Calculated properties

Compound & Symmetry & Method & Result \\
\hline
Sr2AuZnSn2 & P-6m2 & DFT-r2SCAN & field gradient Vzz (Sr) -0.68 ×10²¹ V/m²; field gradient's asymmetry (Sr) 0.00; quadrupole coupling size (Sr) 5.02 MHz; highest NQR line (Sr) 0.837 MHz; field gradient Vzz (Zn) 8.42 ×10²¹ V/m²; field gradient's asymmetry (Zn) 0.00 \\
Mn$_3$Nb$_6$O$_{11}$ & P$\bar{3}$m1 & r2SCAN+U shifted to the HSE06 gap & refractive index at long wavelengths 2.87; electronic permittivity 8.25; refractive index at 589 nm 3.11; birefringence at long wavelengths 0.106; birefringence at 589 nm 0.167; onset of direct absorption at 1 per μm 1.71 eV \\
Rb$_2$KCrOF$_5$ & Fmm2 & r2SCAN+U & site moments (Cr) 1.61 μB; site moments (O) -0.13 μB \\
Y$_{12}$Ni$_5$Sn & Immm & DFT-r2SCAN & net magnetic moment 0.00 μB per atom \\